Relaxed structures from a DFT study of interstitial H near the interface of pseudomorphic In0.5Ga0.5As on InP(001)

They can include metastable forms and reference structures, such as a clean host or a free molecule. Learned potentials proposed many of the starting structures, and made any amorphous part.

A periodic cell (As56Ga24HIn72P40, charge -1), relaxed in r2SCAN:
193
Lattice="11.8138 0 0 0 11.8138 0 0 0 35.5036" pbc="T T T"
As 4.371 1.562 0.757
As 10.276 1.568 0.769
As 1.533 4.337 0.773
As 7.434 4.333 0.779
As 4.373 7.479 0.766
As 10.27 7.476 0.756
As 1.528 10.237 0.779
As 7.435 10.239 0.763
In 11.811 0.002 2.203
Ga 2.955 2.947 2.232
Ga 8.861 2.951 2.241
In 5.9 5.908 2.202
In 11.806 5.91 2.193
Ga 2.953 8.854 2.24
Ga 8.858 8.858 2.232
In 5.904 11.812 2.196
As 1.602 1.458 3.688
As 7.507 1.455 3.687
As 4.301 4.445 3.687
As 10.212 4.449 3.688
As 1.598 7.361 3.687
As 7.508 7.365 3.687
As 4.304 10.354 3.687
As 10.209 10.353 3.686
In 0.001 2.955 5.134
In 5.907 2.953 5.133
In -0.001 8.86 5.133
In 5.907 8.861 5.134
Ga 2.954 -0.001 5.162
Ga 2.95 5.903 5.162
Ga 8.86 5.907 5.162
Ga 8.859 11.812 5.162
As 4.318 1.478 6.617
As 10.225 1.478 6.615
As 1.588 4.428 6.62
As 7.495 4.429 6.617
As 4.317 7.384 6.615
As 10.225 7.386 6.617
As 1.588 10.335 6.617
As 7.495 10.335 6.618
In 0 0.002 8.089
In 5.908 0.002 8.091
Ga 2.955 2.954 8.075
Ga 8.861 2.954 8.073
In 0 5.909 8.091
In 5.907 5.908 8.089
Ga 2.954 8.861 8.072
Ga 8.861 8.861 8.074
As 1.597 1.486 9.548
As 7.504 1.486 9.548
As 4.312 4.424 9.548
As 10.218 4.424 9.547
As 1.597 7.393 9.548
As 7.504 7.392 9.547
As 4.311 10.331 9.547
As 10.219 10.331 9.548
Ga 2.955 0.002 11.005
Ga 8.863 0.003 11.005
In 0.002 2.956 11.024
In 5.909 2.956 11.024
Ga 2.956 5.91 11.005
Ga 8.862 5.909 11.005
In 0.002 8.863 11.024
In 5.909 8.863 11.024
As 4.32 1.463 12.479
As 10.228 1.463 12.479
As 1.591 4.45 12.477
As 7.498 4.45 12.478
As 4.321 7.37 12.479
As 10.227 7.369 12.479
As 1.591 10.357 12.478
As 7.498 10.357 12.478
Ga 2.956 2.958 13.916
Ga 8.864 2.958 13.916
Ga 2.957 8.865 13.915
Ga 8.863 8.865 13.916
In 0.004 0.004 13.981
In 5.91 0.004 13.981
In 0.004 5.91 13.981
In 5.911 5.912 13.98
As 1.605 1.517 15.409
As 7.513 1.516 15.408
As 4.309 4.401 15.407
As 10.216 4.4 15.409
As 1.606 7.423 15.407
As 7.512 7.423 15.409
As 4.309 10.307 15.409
As 10.215 10.307 15.408
Ga 2.959 0.007 16.84
Ga 8.865 0.006 16.84
Ga 2.961 5.915 16.839
Ga 8.867 5.913 16.84
In 0.002 2.956 16.921
In 5.91 2.958 16.917
In 0.004 8.865 16.917
In 5.91 8.865 16.92
As 4.37 1.38 18.329
As 10.273 1.378 18.333
As 1.549 4.54 18.322
As 7.455 4.538 18.324
As 4.369 7.288 18.332
As 10.275 7.288 18.329
As 1.547 10.446 18.324
As 7.455 10.446 18.327
In 0.005 0 19.945
In 5.915 0.006 19.946
In 2.96 2.966 19.89
In 8.859 2.96 19.895
In 0.011 5.914 19.94
In 5.92 5.914 19.944
In 2.959 8.875 19.894
In 8.865 8.87 19.896
P 1.477 1.507 21.376
P 7.377 1.509 21.395
P 4.451 4.412 21.383
P 10.349 4.415 21.376
P 1.474 7.423 21.383
P 7.386 7.416 21.39
P 4.442 10.325 21.391
P 10.35 10.316 21.395
In 2.967 5.923 22.839
In 2.974 0.033 22.859
In 8.866 0.008 22.859
In 5.892 2.946 22.915
In 0.005 2.96 22.879
In 8.89 5.928 22.857
In 11.805 8.848 22.913
In 5.913 8.869 22.899
P 10.341 1.48 24.343
P 7.409 4.444 24.314
P 1.491 4.451 24.294
P 4.432 7.384 24.349
P 1.487 10.366 24.314
P 7.395 10.354 24.348
P 4.391 1.506 24.381
P 10.364 7.347 24.378
In 5.9 0.022 25.818
In 8.855 2.962 25.824
In 5.959 5.923 25.812
In 2.967 8.912 25.811
In 8.879 8.857 25.817
In 0.007 11.809 25.824
In 2.895 3.047 25.914
In 0.086 5.857 25.908
P 1.482 1.438 27.307
P 7.399 1.466 27.297
P 4.561 4.41 27.277
P 10.302 4.438 27.306
H 1.569 4.515 27.348
P 7.39 7.41 27.306
P 1.455 7.51 27.277
P 4.456 10.346 27.306
P 10.326 10.354 27.297
In 2.713 5.663 28.528
In 0.062 3.015 28.734
In 8.859 -0.001 28.791
In 5.958 2.945 28.793
In 8.846 5.916 28.783
In 5.853 8.808 28.808
In 11.805 8.911 28.791
In 2.962 11.8 28.784
P 4.305 7.274 30.139
P 10.349 1.504 30.226
P 7.37 10.31 30.244
P 4.431 1.492 30.257
P 7.398 4.433 30.283
P 10.338 7.398 30.255
P 1.49 10.339 30.282
P 1.457 4.394 30.366
In 11.802 0.019 31.701
In 8.878 2.943 31.742
In 5.847 5.936 31.656
In 11.799 5.919 31.746
In 2.982 8.803 31.695
In 8.85 8.857 31.744
In 5.904 11.804 31.704
In 2.966 2.938 31.791
P 1.466 1.437 33.232
P 7.378 1.449 33.205
P 4.451 4.459 33.221
P 10.328 4.451 33.231
P 7.353 7.349 33.189
P 1.475 7.373 33.22
P 4.425 10.338 33.19
P 10.339 10.362 33.204
In 5.904 8.858 34.645
In 0.001 2.955 34.664
In 5.915 2.951 34.657
In 2.951 5.904 34.709
In 8.832 5.906 34.706
In 11.812 8.868 34.656
In 2.952 11.786 34.707
In 8.857 11.81 34.707

A periodic cell (As56Ga24HIn72P40, charge -1), relaxed in r2SCAN:
193
Lattice="11.8138 0 0 0 11.8138 0 0 0 35.5036" pbc="T T T"
As 4.379 1.578 0.779
As 10.286 1.576 0.764
As 1.534 4.337 0.766
As 7.451 4.339 0.756
As 4.374 7.479 0.773
As 10.287 7.483 0.779
As 7.445 10.247 0.769
As 1.537 10.254 0.757
In 0.003 0.003 2.196
In 5.91 0 2.203
Ga 2.954 2.961 2.241
Ga 8.863 2.957 2.233
In 0.007 5.908 2.203
In 5.915 5.905 2.193
Ga 2.952 8.869 2.233
Ga 8.861 8.864 2.241
As 1.603 1.461 3.687
As 7.513 1.462 3.686
As 4.309 4.454 3.688
As 10.213 4.451 3.687
As 1.606 7.371 3.687
As 7.509 7.366 3.688
As 4.305 10.357 3.688
As 10.214 10.36 3.687
In 0 2.955 5.134
In 5.908 2.955 5.133
In 0.001 8.863 5.133
In 5.906 8.86 5.134
Ga 2.954 0.003 5.163
Ga 8.862 0.003 5.162
Ga 2.957 5.912 5.162
Ga 8.862 5.908 5.162
As 4.319 1.48 6.617
As 10.226 1.48 6.619
As 1.59 4.431 6.615
As 7.496 4.43 6.617
As 4.32 7.387 6.62
As 10.226 7.387 6.617
As 1.589 10.337 6.617
As 7.496 10.337 6.615
In 0 0 8.091
In 5.907 0 8.09
Ga 2.953 2.955 8.073
Ga 8.86 2.954 8.074
In 0 5.907 8.089
In 5.907 5.906 8.091
Ga 2.953 8.862 8.075
Ga 8.86 8.861 8.073
As 1.596 1.485 9.547
As 7.502 1.484 9.548
As 4.31 4.422 9.548
As 10.217 4.423 9.548
As 1.595 7.391 9.548
As 7.503 7.392 9.548
As 4.31 10.33 9.548
As 10.217 10.329 9.548
Ga 2.952 -0.001 11.005
Ga 8.858 -0.001 11.005
In 5.905 2.952 11.025
In 11.812 2.952 11.024
Ga 2.951 5.906 11.005
Ga 8.859 5.906 11.005
In 5.905 8.859 11.024
In 11.812 8.859 11.025
As 4.316 1.458 12.479
As 10.223 1.459 12.478
As 1.587 4.445 12.479
As 7.494 4.446 12.479
As 4.316 7.365 12.478
As 10.223 7.365 12.479
As 1.587 10.353 12.479
As 7.494 10.352 12.479
Ga 2.95 2.95 13.916
Ga 8.858 2.951 13.916
Ga 2.951 8.857 13.916
Ga 8.857 8.858 13.916
In 5.903 5.905 13.981
In 11.81 5.904 13.981
In 5.904 11.811 13.981
In 11.811 11.811 13.981
As 1.599 1.508 15.409
As 7.506 1.508 15.408
As 4.301 4.392 15.408
As 10.209 4.392 15.409
As 1.599 7.415 15.407
As 7.505 7.416 15.409
As 4.302 10.299 15.409
As 10.209 10.3 15.408
Ga 2.947 5.901 16.839
Ga 8.855 5.902 16.84
Ga 2.949 11.808 16.84
Ga 8.856 11.81 16.84
In 5.904 2.951 16.917
In 11.811 2.95 16.92
In 5.905 8.859 16.921
In 11.811 8.857 16.917
As 4.36 1.37 18.324
As 10.266 1.37 18.328
As 1.539 4.528 18.332
As 7.446 4.527 18.329
As 4.358 7.275 18.322
As 10.267 7.277 18.324
As 1.538 10.436 18.33
As 7.449 10.438 18.333
In 5.902 0.002 19.946
In 2.949 2.941 19.894
In 8.856 2.946 19.896
In 5.896 5.901 19.94
In 11.802 5.902 19.944
In 2.948 8.85 19.89
In 8.863 8.856 19.895
In 11.806 11.809 19.947
P 1.465 1.491 21.391
P 7.371 1.499 21.395
P 4.434 4.393 21.383
P 10.336 4.4 21.391
P 1.457 7.404 21.384
P 7.372 7.4 21.376
P 4.43 10.309 21.376
P 10.344 10.307 21.395
In 2.941 5.893 22.839
In 11.808 2.947 22.899
In 5.916 2.967 22.913
In 8.832 5.888 22.857
In 0.016 8.87 22.915
In 5.902 8.855 22.88
In 2.934 11.783 22.859
In 8.855 11.807 22.859
P 4.421 1.45 24.315
P 10.327 1.461 24.348
P 1.476 4.431 24.349
P 4.417 7.364 24.296
P 10.313 7.372 24.315
P 7.38 10.335 24.344
P 7.359 4.467 24.377
P 1.517 10.309 24.381
In 5.901 0.006 25.824
In 2.94 2.904 25.812
In 8.843 2.958 25.818
In 11.763 5.892 25.812
In 8.866 8.853 25.824
In 0.008 11.793 25.818
In 5.824 5.957 25.906
In 3.012 8.768 25.914
P 1.451 1.469 27.306
P 7.395 1.462 27.298
P 4.453 4.307 27.276
P 10.331 4.405 27.306
P 1.347 7.405 27.278
P 7.42 7.376 27.306
P 4.425 10.378 27.307
P 10.323 10.35 27.298
H 4.341 7.305 27.351
In 3.195 6.152 28.529
In 5.844 8.799 28.733
In 2.946 0.016 28.785
In 8.862 0.002 28.791
In 5.916 2.905 28.792
In 0.055 3.008 28.808
In 8.875 5.9 28.784
In 11.763 8.87 28.793
P 1.603 4.542 30.138
P 10.352 1.505 30.244
P 7.372 10.31 30.226
P 4.418 1.476 30.282
P 7.384 4.417 30.256
P 10.323 7.383 30.283
P 1.477 10.324 30.257
P 4.45 7.421 30.367
In 0.004 0.011 31.704
In 2.925 3.013 31.695
In 8.872 2.958 31.744
In 0.06 5.879 31.656
In 5.922 5.896 31.747
In 8.843 8.872 31.742
In 5.919 11.796 31.701
In 2.942 8.877 31.791
P 1.482 1.478 33.19
P 7.382 1.453 33.204
P 4.432 4.442 33.221
P 10.368 4.466 33.189
P 1.457 7.356 33.222
P 7.393 7.364 33.231
P 4.441 10.379 33.232
P 10.343 10.367 33.205
In 0.003 2.957 34.645
In 2.955 0.03 34.707
In 8.864 0.005 34.707
In 5.909 2.947 34.656
In 2.957 5.911 34.709
In 8.889 5.91 34.706
In 5.907 8.861 34.664
In 11.806 8.864 34.657

A periodic cell (As56Ga24HIn72P40, net moment 1 μB), relaxed in r2SCAN:
193
Lattice="11.8138 0 0 0 11.8138 0 0 0 35.5036" pbc="T T T"
As 4.372 1.575 0.778
As 10.276 1.573 0.776
As 1.529 4.342 0.779
As 7.435 4.338 0.778
As 4.368 7.481 0.779
As 10.279 7.482 0.778
As 1.528 10.245 0.778
As 7.437 10.248 0.776
In 5.905 0.004 2.214
In 11.809 0.004 2.213
Ga 8.856 2.956 2.25
In 5.902 5.91 2.214
In 11.811 5.912 2.215
Ga 8.857 8.865 2.249
Ga 2.951 2.958 2.25
Ga 2.948 8.863 2.252
As 1.599 1.463 3.693
As 7.506 1.462 3.695
As 4.301 4.452 3.696
As 10.207 4.452 3.693
As 1.598 7.37 3.697
As 7.505 7.37 3.693
As 4.301 10.359 3.693
As 10.208 10.359 3.695
In 5.903 2.957 5.144
In 11.81 2.958 5.143
In 5.903 8.864 5.142
In 11.809 8.865 5.144
Ga 2.95 0.004 5.17
Ga 8.857 0.004 5.171
Ga 2.95 5.911 5.172
Ga 8.857 5.911 5.17
As 4.315 1.482 6.621
As 10.222 1.482 6.621
As 1.584 4.433 6.622
As 7.492 4.434 6.621
As 4.315 7.389 6.622
As 10.221 7.388 6.621
As 1.585 10.341 6.621
As 7.491 10.34 6.621
In 5.903 0.004 8.095
In 11.81 0.004 8.094
Ga 2.95 2.958 8.077
Ga 8.857 2.958 8.077
In 5.904 5.911 8.095
In 11.81 5.911 8.095
Ga 2.95 8.865 8.077
Ga 8.857 8.864 8.077
As 1.593 1.488 9.548
As 7.5 1.489 9.549
As 4.307 4.426 9.549
As 10.213 4.427 9.549
As 1.593 7.396 9.549
As 7.5 7.395 9.548
As 4.307 10.334 9.549
As 10.214 10.333 9.549
Ga 2.95 0.005 11.004
Ga 8.857 0.004 11.003
In 5.903 2.958 11.023
In 11.81 2.957 11.022
Ga 2.95 5.911 11.003
Ga 8.857 5.911 11.004
In 5.904 8.865 11.022
In 11.81 8.865 11.024
As 4.314 1.465 12.477
As 10.222 1.464 12.476
As 1.585 4.45 12.476
As 7.492 4.451 12.477
As 4.316 7.371 12.475
As 10.221 7.371 12.477
As 1.585 10.358 12.477
As 7.492 10.357 12.476
Ga 2.949 2.958 13.91
Ga 8.858 2.958 13.909
Ga 2.952 8.865 13.908
Ga 8.856 8.865 13.91
In 5.903 0.003 13.973
In 11.81 0.005 13.975
In 5.903 5.912 13.975
In 11.81 5.909 13.973
As 1.599 1.515 15.405
As 7.506 1.514 15.401
As 4.3 4.402 15.403
As 10.208 4.399 15.405
As 1.601 7.419 15.398
As 7.505 7.422 15.405
As 4.302 10.307 15.404
As 10.208 10.307 15.403
Ga 2.951 0.004 16.83
Ga 8.856 0.005 16.829
Ga 2.949 5.912 16.83
Ga 8.857 5.91 16.83
In 5.904 2.957 16.902
In 11.81 2.957 16.909
In 0 8.861 16.898
In 5.904 8.865 16.909
As 4.362 1.381 18.319
As 10.265 1.378 18.322
As 1.538 4.539 18.323
As 7.444 4.535 18.319
As 4.358 7.287 18.323
As 10.274 7.284 18.316
As 1.54 10.436 18.316
As 7.447 10.445 18.322
In 5.904 0.009 19.928
In 2.953 2.962 19.875
In 8.852 2.958 19.878
In 5.899 5.907 19.927
In 11.808 5.911 19.933
In 2.949 8.866 19.882
In 8.869 8.867 19.868
In 11.807 11.806 19.92
P 1.469 1.492 21.358
P 7.372 1.506 21.385
P 4.43 4.413 21.386
P 10.336 4.409 21.38
P 1.466 7.412 21.386
P 7.386 7.408 21.358
P 4.435 10.322 21.38
P 10.34 10.316 21.386
In 2.953 0.016 22.834
In 8.855 0.005 22.845
In 8.845 5.907 22.835
In 11.809 2.932 22.854
In 5.901 2.959 22.886
In 2.947 5.914 22.852
In 5.929 8.865 22.854
In 11.812 8.862 22.887
P 4.415 1.481 24.344
P 10.322 1.48 24.336
P 1.46 4.411 24.308
P 7.378 4.447 24.344
P 4.452 7.398 24.307
P 10.298 7.395 24.332
P 1.464 10.379 24.331
P 7.379 10.355 24.336
In 5.906 0.017 25.819
In 11.793 0.019 25.83
In 2.942 2.967 25.826
In 8.844 2.954 25.818
In 11.72 5.845 25.758
In 5.893 5.918 25.826
In 8.841 8.881 25.829
In 3.017 8.956 25.756
H 2.619 6.244 26.19
P 1.765 7.096 27.014
P 1.47 1.484 27.302
P 7.392 1.467 27.302
P 4.455 4.407 27.312
P 10.307 4.425 27.317
P 7.375 7.388 27.302
P 10.338 10.338 27.299
P 4.438 10.369 27.316
In 0.034 8.824 28.739
In 2.941 0.015 28.8
In 5.925 2.935 28.78
In 11.81 2.955 28.78
In 8.845 5.919 28.801
In 5.904 8.864 28.78
In 8.867 11.807 28.785
In 3.018 5.842 28.882
P 4.425 1.492 30.266
P 10.33 1.487 30.26
P 1.462 4.41 30.29
P 7.383 4.421 30.266
P 4.436 7.411 30.29
P 10.329 7.399 30.26
P 1.477 10.329 30.259
P 7.386 10.33 30.26
In -0.001 0.002 31.718
In 5.904 0.001 31.72
In 5.914 5.908 31.737
In 11.795 5.919 31.731
In 2.951 2.945 31.778
In 8.86 2.956 31.762
In 2.942 8.879 31.773
In 8.856 8.86 31.761
P 1.465 1.451 33.229
P 7.375 1.456 33.216
P 4.432 4.457 33.222
P 10.337 4.454 33.225
P 1.466 7.365 33.221
P 7.377 7.364 33.231
P 4.436 10.367 33.225
P 10.339 10.364 33.215
In 2.951 0.002 34.733
In 8.858 0.003 34.723
In 5.905 2.955 34.672
In 11.811 2.958 34.677
In 2.949 5.912 34.728
In 8.858 5.909 34.733
In 5.902 8.863 34.678
In 11.808 8.866 34.672

A periodic cell (As56Ga24HIn72P40, charge +1), relaxed in r2SCAN:
193
Lattice="11.8138 0 0 0 11.8138 0 0 0 35.5036" pbc="T T T"
As 4.381 1.565 0.779
As 10.281 1.564 0.778
As 1.536 4.33 0.781
As 7.443 4.33 0.779
As 4.38 7.472 0.781
As 10.29 7.474 0.787
As 1.533 10.234 0.787
As 7.445 10.243 0.778
In 0.008 5.903 2.227
In 5.913 5.902 2.224
In 0.002 11.812 2.224
In 5.912 11.81 2.224
Ga 2.958 2.947 2.257
Ga 8.863 2.948 2.257
Ga 2.956 8.852 2.261
Ga 8.863 8.858 2.257
As 1.605 1.457 3.695
As 7.512 1.458 3.697
As 4.307 4.443 3.695
As 10.213 4.443 3.694
As 1.607 7.362 3.7
As 7.512 7.365 3.695
As 4.307 10.351 3.694
As 10.213 10.352 3.696
In 0.002 2.951 5.148
In 5.909 2.951 5.149
In 0.002 8.858 5.149
In 5.909 8.858 5.149
Ga 2.957 5.903 5.177
Ga 8.863 5.905 5.174
Ga 2.956 11.811 5.174
Ga 8.862 11.812 5.176
As 4.319 1.476 6.62
As 10.226 1.476 6.62
As 1.589 4.428 6.621
As 7.497 4.429 6.62
As 4.32 7.382 6.621
As 10.226 7.382 6.62
As 1.589 10.336 6.62
As 7.496 10.336 6.62
In 0.001 -0.001 8.095
In 5.907 -0.001 8.095
Ga 2.954 2.953 8.077
Ga 8.861 2.953 8.076
In 0.001 5.906 8.095
In 5.908 5.906 8.096
Ga 2.954 8.86 8.077
Ga 8.861 8.86 8.076
As 1.595 1.486 9.545
As 7.503 1.486 9.545
As 4.309 4.423 9.546
As 10.216 4.423 9.546
As 1.596 7.393 9.546
As 7.503 7.393 9.545
As 4.309 10.33 9.546
As 10.216 10.33 9.545
Ga 2.952 0.002 10.999
Ga 8.859 0.002 10.999
In 5.905 2.955 11.019
In 11.812 2.954 11.018
Ga 2.952 5.908 10.999
Ga 8.858 5.909 10.999
In 5.906 8.861 11.018
In 11.812 8.862 11.018
As 4.315 1.463 12.471
As 10.222 1.463 12.471
As 1.586 4.449 12.471
As 7.492 4.45 12.471
As 4.315 7.37 12.471
As 10.221 7.37 12.471
As 1.585 10.357 12.47
As 7.493 10.356 12.471
Ga 2.95 2.957 13.901
Ga 8.857 2.958 13.9
Ga 2.95 8.865 13.899
Ga 8.857 8.864 13.901
In 5.903 0.003 13.964
In 11.811 0.003 13.966
In 5.904 5.91 13.966
In 11.809 5.91 13.964
As 1.598 1.515 15.397
As 7.504 1.515 15.393
As 4.299 4.402 15.396
As 10.206 4.402 15.396
As 1.596 7.424 15.392
As 7.505 7.422 15.397
As 4.299 10.309 15.396
As 10.206 10.308 15.396
Ga 2.949 0.006 16.818
Ga 8.854 0.006 16.815
Ga 2.945 5.915 16.812
Ga 8.855 5.912 16.818
In 5.903 2.958 16.891
In 11.808 2.959 16.892
In 5.902 8.866 16.892
In 11.809 8.865 16.892
As 4.359 1.382 18.312
As 10.262 1.382 18.31
As 1.534 4.543 18.307
As 7.443 4.537 18.312
As 4.353 7.29 18.307
As 10.265 7.289 18.311
As 1.536 10.445 18.311
As 7.442 10.448 18.309
In 5.902 0.008 19.913
In 11.805 0.007 19.907
In 2.949 2.969 19.851
In 8.852 2.958 19.862
In 5.891 5.911 19.903
In 11.805 5.912 19.912
In 2.948 8.869 19.861
In 8.853 8.87 19.855
P 1.46 1.52 21.353
P 7.369 1.509 21.375
P 4.43 4.413 21.372
P 10.333 4.414 21.371
P 1.465 7.412 21.369
P 7.358 7.417 21.353
P 4.429 10.324 21.371
P 10.332 10.325 21.366
In 2.949 0.033 22.798
In 8.852 0.008 22.823
In 2.946 5.914 22.817
In 8.827 5.912 22.799
In 11.805 8.869 22.848
In 5.898 2.962 22.868
In 11.804 2.956 22.857
In 5.905 8.87 22.857
P 4.416 1.478 24.331
P 10.323 1.479 24.325
P 1.482 4.436 24.324
P 7.379 4.447 24.331
P 4.426 7.376 24.324
P 10.29 7.392 24.29
P 1.465 10.387 24.289
P 7.38 10.353 24.325
In 11.723 5.863 25.719
In 2.998 8.953 25.716
In 5.902 0.006 25.8
In 11.801 0.011 25.798
In 2.925 2.935 25.806
In 8.854 2.959 25.799
In 5.924 5.935 25.807
In 8.85 8.873 25.797
P 1.261 7.6 27.06
P 1.476 1.457 27.293
P 7.393 1.465 27.278
P 4.474 4.387 27.269
P 10.334 4.424 27.295
P 7.401 7.382 27.293
P 4.437 10.341 27.295
P 10.313 10.362 27.281
H 2.102 6.763 27.841
In 8.852 0.006 28.781
In 5.952 2.908 28.782
In 11.808 2.924 28.751
In 8.864 5.9 28.781
In 5.934 8.865 28.751
In 11.743 8.931 28.821
In 2.959 11.81 28.782
In 3.307 5.55 29.151
P 4.429 1.478 30.258
P 10.335 1.481 30.255
P 1.448 4.359 30.313
P 7.396 4.416 30.257
P 4.482 7.423 30.309
P 10.332 7.381 30.261
P 1.493 10.327 30.261
P 7.391 10.324 30.255
In 0 11.809 31.724
In 5.912 11.806 31.724
In 2.962 2.893 31.82
In 8.867 2.947 31.766
In 5.965 5.898 31.776
In 11.812 5.925 31.752
In 2.935 8.861 31.795
In 8.864 8.861 31.766
P 1.462 1.421 33.246
P 7.383 1.447 33.212
P 4.443 4.445 33.219
P 10.348 4.446 33.218
P 1.477 7.353 33.238
P 7.407 7.368 33.245
P 4.442 10.355 33.218
P 10.346 10.357 33.215
In 5.917 2.943 34.682
In 0 2.95 34.689
In 2.966 5.895 34.746
In 5.909 8.86 34.689
In 11.811 8.863 34.687
In 8.863 11.81 34.73
In 8.879 5.896 34.751
In 2.963 11.794 34.752

A periodic cell (As56Ga24HIn72P40, charge +1), relaxed in r2SCAN:
193
Lattice="11.8138 0 0 0 11.8138 0 0 0 35.5036" pbc="T T T"
As 4.371 1.565 0.778
As 10.274 1.563 0.781
As 1.528 4.332 0.779
As 7.433 4.329 0.781
As 4.365 7.47 0.783
As 10.277 7.471 0.779
As 1.526 10.233 0.784
As 7.435 10.24 0.778
In 5.903 5.902 2.221
In 11.81 5.903 2.22
In 5.904 11.81 2.221
In 11.809 11.809 2.221
Ga 2.95 2.949 2.253
Ga 8.855 2.948 2.256
Ga 2.946 8.853 2.26
Ga 8.856 8.857 2.253
As 1.599 1.456 3.694
As 7.505 1.455 3.697
As 4.3 4.443 3.695
As 10.207 4.443 3.694
As 1.597 7.361 3.698
As 7.506 7.363 3.694
As 4.3 10.35 3.694
As 10.207 10.35 3.695
In 5.904 2.951 5.146
In 11.811 2.95 5.145
In 5.904 8.858 5.145
In 11.81 8.858 5.147
Ga 2.951 5.902 5.174
Ga 8.858 5.904 5.172
Ga 2.951 11.811 5.171
Ga 8.858 11.81 5.173
As 4.316 1.474 6.62
As 10.223 1.475 6.619
As 1.586 4.426 6.62
As 7.493 4.427 6.619
As 4.316 7.381 6.619
As 10.222 7.381 6.62
As 1.586 10.334 6.619
As 7.493 10.333 6.62
Ga 2.952 2.952 8.075
Ga 8.859 2.952 8.074
In 5.906 5.906 8.092
In 11.813 5.905 8.092
Ga 2.953 8.859 8.074
Ga 8.859 8.859 8.075
In -0.001 11.812 8.092
In 5.906 11.813 8.092
As 1.596 1.483 9.545
As 7.503 1.483 9.545
As 4.309 4.421 9.545
As 10.216 4.421 9.545
As 1.596 7.39 9.545
As 7.503 7.39 9.545
As 4.309 10.328 9.545
As 10.216 10.328 9.545
Ga 2.954 0.001 10.997
Ga 8.861 0 10.997
In 0.001 2.954 11.015
In 5.908 2.954 11.015
Ga 2.954 5.907 10.997
Ga 8.861 5.907 10.997
In 0.001 8.861 11.016
In 5.908 8.861 11.015
As 4.319 1.462 12.471
As 10.226 1.461 12.47
As 1.59 4.447 12.471
As 7.497 4.447 12.471
As 4.32 7.369 12.47
As 10.226 7.368 12.471
As 1.59 10.354 12.47
As 7.497 10.353 12.471
Ga 2.956 2.956 13.9
Ga 8.863 2.955 13.898
Ga 2.958 8.864 13.897
Ga 8.863 8.862 13.9
In 0.003 0.002 13.962
In 5.909 0.002 13.962
In 0.001 5.908 13.962
In 5.909 5.909 13.962
As 1.605 1.512 15.396
As 7.512 1.512 15.394
As 4.307 4.4 15.396
As 10.213 4.398 15.396
As 1.607 7.42 15.39
As 7.512 7.418 15.396
As 4.308 10.307 15.397
As 10.214 10.307 15.396
Ga 2.958 0.006 16.816
Ga 8.864 0.005 16.815
Ga 2.956 5.914 16.812
Ga 8.862 5.909 16.816
In 0.002 2.954 16.891
In 5.913 2.957 16.889
In 0.008 8.864 16.886
In 5.913 8.865 16.89
As 4.371 1.381 18.312
As 10.272 1.38 18.314
As 1.544 4.54 18.305
As 7.454 4.532 18.314
As 4.37 7.286 18.309
As 10.28 7.285 18.305
As 1.547 10.444 18.31
As 7.455 10.445 18.312
In 2.965 2.974 19.847
In 8.881 8.871 19.848
In 0.002 0.002 19.908
In 5.918 0.011 19.913
In 8.864 2.956 19.867
In 5.908 5.908 19.907
In 11.81 5.903 19.908
In 2.966 8.872 19.853
P 1.465 1.53 21.347
P 7.405 7.402 21.348
P 7.383 1.506 21.381
P 4.442 4.414 21.377
P 10.346 4.41 21.378
P 1.476 7.413 21.353
P 4.445 10.323 21.372
P 10.351 10.32 21.378
In 8.869 0.007 22.831
In 2.965 0.059 22.776
In 2.933 5.908 22.804
In 8.861 5.906 22.829
In 0.001 8.84 22.847
In 5.965 8.872 22.822
In 0 2.955 22.871
In 5.913 2.962 22.873
P 4.43 1.476 24.335
P 10.337 1.471 24.339
P 1.492 4.438 24.33
P 7.391 4.445 24.339
P 4.479 7.35 24.283
P 10.33 7.384 24.331
P 1.456 10.404 24.279
P 7.398 10.351 24.336
In 3.307 9.216 25.461
In 5.954 0.047 25.813
In 11.812 0.027 25.843
In 8.854 2.948 25.813
In 2.961 2.959 25.816
In 11.739 5.831 25.771
In 5.932 5.907 25.844
In 8.866 8.867 25.816
H 2.097 7.995 26.726
P 1.479 1.495 27.299
P 7.396 1.49 27.315
P 4.437 4.43 27.297
P 10.313 4.404 27.315
P 7.401 7.387 27.299
P 10.339 10.343 27.297
P 4.48 10.386 27.33
P 1.258 7.163 27.522
In 2.928 0.022 28.793
In 11.803 2.942 28.797
In 5.903 2.95 28.794
In 8.85 5.896 28.799
In 5.928 8.834 28.792
In 8.857 11.809 28.795
In 2.995 5.817 28.878
In 11.728 8.902 28.875
P 4.42 1.478 30.262
P 10.325 1.475 30.267
P 1.464 4.381 30.303
P 7.38 4.416 30.267
P 4.426 7.393 30.268
P 10.293 7.374 30.302
P 1.485 10.331 30.267
P 7.383 10.323 30.262
In 5.905 5.899 31.739
In 5.901 11.807 31.729
In 11.807 11.811 31.739
In 2.95 2.922 31.798
In 8.854 2.946 31.773
In 11.806 5.898 31.75
In 2.949 8.855 31.78
In 8.831 8.856 31.797
P 1.462 1.434 33.239
P 7.371 1.446 33.218
P 4.43 4.445 33.221
P 10.332 4.443 33.227
P 1.467 7.356 33.224
P 7.36 7.351 33.239
P 4.431 10.356 33.221
P 10.335 10.354 33.221
In 5.904 2.947 34.681
In 11.806 2.946 34.688
In 2.95 5.899 34.737
In 8.854 5.899 34.742
In 5.894 8.857 34.691
In 11.807 8.856 34.683
In 2.95 11.8 34.746
In 8.854 11.81 34.735
